First-principles data

r2SCAN meta-GGA run on La8 N1 P3 S3 (R-3m) finished: computed band gap = 0.00 eV
DFT (PBEsol) run on C3 Hf2 Mo2 Si1 (P3m1), substitutional phosphorus impurity at the carbon site (site 1 of 6), P doping level: 5.56% finished: near-Fermi-level density of states (DOS, window half-width ≈ 0.4 eV) = 0.389 states/eV per atom
PET-OMat-S (machine-learned potential) run on Ga1 La3 Y1 Zn3 (R3m) finished: volume per atom = 25.8 Å³/atom
PET-OMat-S (machine-learned potential) run on Ga2 La3 Rh4 (C2/m) finished: Hill shear modulus = 17.71 GPa, polycrystalline Young's modulus (Hill) = 49.79 GPa, ν_H = 0.406, polycrystalline longitudinal sound velocity = 3.670 km/s, isotropic aggregate V_S = 1.460 km/s, Debye temperature from elastic wave velocities = 177.1 K